Calculated properties

We ran r2SCAN+U shifted to the HSE06 gap on trigonal CsPbNiF6 (P312, No. 149) and found that its refractive index at 589 nm (E ⊥ c) is 1.73 and its refractive index at 589 nm for light polarized along c is 1.54. We ran r2SCAN shifted to the HSE06 gap on BaAl2Ge2O8 (C2/c) and found that its refractive index n at 37° from [100] (λ = 589 nm) is 1.62, its refractive index n_b at 589 nm is 1.63 and its refractive index (589 nm, 26° from c) is 1.64. We ran r2SCAN+U shifted to the HSE06 gap on Fr2WF7 (C2/c) and found that its refractive index n at 17° from [100] (λ = 589 nm) is 1.62, its refractive index n_b at 589 nm is 1.64 and its refractive index (589 nm, 30° from c) is 1.65. When monoclinic Ag2Al2GeS6 (C2/m, No. 12) is calculated with r2SCAN shifted to the HSE06 gap, the refractive index n_b at 589 nm is 2.68, the n (λ = 589 nm, E nearly ⊥ bc) is 2.69 and the refractive index (589 nm, 10° from c) is 2.74. When Hg3SnO2F6 (P-3m1) is calculated with r2SCAN+rVV10 shifted to the HSE06 gap, the refractive index at 589 nm (E ⊥ c) is 1.80 and the refractive index at 589 nm for light polarized along c is 1.63. When C21H14N4 (P-1) is calculated with r2SCAN+rVV10 shifted to the HSE06 gap, the refractive index n at 49° from [100] (λ = 589 nm) is 1.63, the refractive index (589 nm, 23° from c) is 1.79 and the refractive index at 589 nm for light polarized at 40° to b is 1.92. When monoclinic Y4MnSe7 (Cm, No. 8) is calculated with r2SCAN+rVV10 shifted to the HSE06 gap, the principal refractive index at 589 nm (axis nearly normal to the ab plane) is 2.90, the refractive index n at 9° from [100] (λ = 589 nm) is 3.00 and the refractive index at 589 nm for light polarized at 6° to b is 3.03. When rhombohedral FrICl2 (R-3m, No. 166) is calculated with r2SCAN+rVV10 shifted to the HSE06 gap, the refractive index at 589 nm (E ⊥ c) is 1.74 and the refractive index at 589 nm for light polarized along c is 2.47. We ran r2SCAN shifted to the HSE06 gap on monoclinic gadolinium tungstate and found that its refractive index n_b at 589 nm is 2.04, its refractive index n at 31° from [100] (λ = 589 nm) is 2.08 and its refractive index (589 nm, 11° from c) is 2.11. When monoclinic C4H12CuN2O6 (C2/c, No. 15) is calculated with r2SCAN+rVV10 shifted to the HSE06 gap, the refractive index (589 nm, 50° from c) is 1.54, the refractive index n_b at 589 nm is 1.64 and the refractive index n at 28° from [100] (λ = 589 nm) is 1.66. When monoclinic Hf2NiPdSn2 (Pm, No. 6) is calculated with r2SCAN shifted to the HSE06 gap, the refractive index (589 nm, 20° from c) is 4.58, the refractive index n at 10° from [100] (λ = 589 nm) is 4.57 and the refractive index n_b at 589 nm is 4.62. We ran r2SCAN shifted to the HSE06 gap on Na2Pd(SO4)2 (P-1) and found that its refractive index (589 nm, 20° from c) is 1.56, its refractive index at 589 nm for light polarized at 28° to b is 1.73 and its refractive index n at 25° from [100] (λ = 589 nm) is 1.77. We ran r2SCAN+rVV10 shifted to the HSE06 gap on triclinic KIn2TaCl8 (P-1, No. 2) and found that its refractive index n at 55° from [100] (λ = 589 nm) is 1.45, its refractive index at 589 nm for light polarized at 35° to b is 2.09 and its refractive index n at 43° from [100] (λ = 589 nm) is 2.10. When Rb3TbY2S6 (C2/m) is calculated with r2SCAN+rVV10 shifted to the HSE06 gap, the refractive index along c* at a wavelength of 589 nm is 2.17, the refractive index n_a at 589 nm is 2.27 and the refractive index n_b at 589 nm is 2.27. We ran r2SCAN shifted to the HSE06 gap on Ba2Cu2TeSeF2 (P4mm) and found that its refractive index at 589 nm (E ⊥ c) is 2.64 and its refractive index at 589 nm for light polarized along c is 2.40. We ran r2SCAN+rVV10 shifted to the HSE06 gap on C13H11ClN2O2 (P-1) and found that its refractive index (589 nm, 44° from c) is 1.58, its refractive index at 589 nm for light polarized at 36° to b is 2.06 and its refractive index n at 44° from [100] (λ = 589 nm) is 2.58.